DFT results

crystal & system & theory & remark & result \\
\hline
Ta$_3$N$_5$ glass & reaction Ta-N + H2 → Ta-H + H-N of one molecule with one Ta-N bond, for one 2.15 Å bond chosen as representative, with 6 N around the Ta under attack and 4 Ta around the leaving N, at 77°, 103° and 163° to the bond & r2SCAN+rVV10 & barely checked against measurements; a learned potential made the glass; other bonds change too; probably about 0.2 eV too low, to judge by coupled cluster on molecules; the search is unsure in glasses with a metal; the attacked bond doesn't fully break & activation barrier (from the molecule's lowest state beside the bond) 0.15 eV \\
amorphous SiO$_2$ with a surface OH concentration of 4.1 × 10¹⁴ cm⁻² & etch step (*O)3SiF + PF5(g) → (*O)2SiF2 + *OPF4 (PF5 breaking the Si-O back bond), 1.45 nm² slab cell, reaction at the Si with starting bonds of 1.58 Å to F and 1.60, 1.61 and 1.63 Å to O, of which the 1.60 Å one is cleaved & RPBE//r2SCAN+rVV10 & r2SCAN+rVV10 missed its lab check on barriers; one patch of a glass that a learned potential made; one site of one small amorphous model; the reference surface relaxed to a lower form; the surface is metastable, as it has a lower form & activation barrier (from the adsorbed state) 1.60 eV; transition-state energy (relative to the separated reactants) 1.84 eV; reverse barrier 0.74 eV; overall barrier (largest rise from any state to a later one) 1.84 eV \\
amorphous Nb2O5 & reaction Nb-O + HF → Nb-F + H-O of one molecule with one Nb-O bond, at one 1.9 Å bond picked as typical, with the attacked Nb bonded to 6 O, and the leaving O to 3 Nb at angles of 106° and 131° to the bond & r2SCAN on r2SCAN+rVV10 geometries & barely checked against measurements; a learned potential made the glass; other bonds change too; probably about 0.2 eV too low, to judge by coupled cluster on molecules; the search is unsure in glasses with a metal; includes the molecule's move from another atom, where it may react more easily; the attacked bond doesn't fully break & activation barrier (from the molecule's lowest state beside the bond) 0.61 eV \\
pristine InP(110) surface & etch step XeF2(g) → 2 F (each on 1 In) + Xe (near the surface, with no covalent bond to it) (XeF2 breaking its Xe-F bond), 1.47 nm² surface cell & RPBE//r2SCAN+rVV10 & not checked against measurements & activation barrier (from the adsorbed state) -0.02 eV; transition-state energy (relative to the separated reactants) -0.17 eV; reverse barrier 2.78 eV \\